First-principles data

Calculations on AuGa2Te4 (P-42m) with r2SCAN+rVV10 yield a mean atomic volume of 30.4 Å^3/atom.

Calculations on C16H13ClINO (P-1) with r2SCAN+rVV10 yield a number of 2p electrons per carbon atom in filled states of 2.8, a band center ε_2p − E_VBM of occupied C states of -4.67 eV, a number of 1s electrons per hydrogen atom in filled states of 0.7, a band center ε_1s − E_VBM of occupied H states of -5.49 eV, a number of 2p electrons per oxygen atom in filled states of 4.7 and a band center ε_2p − E_VBM of occupied O states of -2.55 eV.